First-principles data

* hexagonal KCuTe(11$\bar{2}$0) surface [P$\bar{6}$m2], 11.0 Å thick film: DFT (LDA) (remark: doubtful: it includes the strain energy of another functional's geometry) specific surface energy 0.5 J m⁻²